Formula & Space group & Case & Theory & Remark & Result \\
\hline
CuAl₂Se₄ & I4̄2m & (101) face, film thickness 14.3 Å & r2SCAN+SOC & - & average DOS within approximately ±0.2 eV of the Fermi level 0.691 states/eV per atom \\
V₃C & Pnma & (010) face, film thickness 6.5 Å & HISS & - & average DOS within approximately ±0.2 eV of the Fermi level 0.447 states/eV per atom \\
Nb₂V₃Mo₂ & R3̄m & (101̄1) face, film thickness 11.2 Å & DFT-r2SCAN & - & average DOS within approximately ±0.2 eV of the Fermi level 1.052 states/eV per atom \\
La₂RhPtP₂ & P6̄m2 & (112̄0) face, film thickness 8.3 Å & DFT-r2SCAN & - & average DOS within approximately ±0.2 eV of the Fermi level 0.539 states/eV per atom \\
LaRhPdSbAs & - & (100) film, about 9 Å thick (on the ordered crystal's own axes) & DFT (LDA) & - & average DOS within approximately ±0.2 eV of the Fermi level 0.627 states/eV per atom \\
AuAsTe & Cm & (010) surface, 8.0 Å film & DFT-HSE06 & - & average DOS within approximately ±0.2 eV of the Fermi level 0.260 states/eV per atom \\
NiAu₂ & C2/m & (001) face, film thickness 6.7 Å & DFT-HSE06 & - & average DOS within approximately ±0.2 eV of the Fermi level 0.241 states/eV per atom; spin polarization near the Fermi level -8.95 %; largest single-site spin moment (m_max) 1.002 Bohr magnetons \\
TbPd₂Ge₂ & I4/mmm & (100) face, film thickness 4.2 Å & DFT-r2SCAN & - & average DOS within approximately ±0.2 eV of the Fermi level 1.008 states/eV per atom; spin polarization near the Fermi level -39.66 %; largest single-site spin moment (m_max) 5.853 Bohr magnetons \\
NbW₂ & P3̄m1 & (101̄0) face, film thickness 7.8 Å & DFT-r2SCAN & - & average DOS within approximately ±0.2 eV of the Fermi level 0.840 states/eV per atom \\
Ti₄CrAlN₂ & P6̄m2 & (112̄0) face, film thickness 5.9 Å & DFT (LDA) & doubtful & average DOS within approximately ±0.2 eV of the Fermi level 0.784 states/eV per atom; spin polarization near the Fermi level -13.11 %; largest single-site spin moment (m_max) 2.957 Bohr magnetons \\
Si₃C & Cmcm & - & DFT-HSE06 & - & average DOS within approximately ±0.2 eV of the Fermi level 0.035 states/eV per atom \\
La₃Pt₄Ge₂ & C2/m & - & DFT-HSE06 & - & average DOS within approximately ±0.2 eV of the Fermi level 0.514 states/eV per atom \\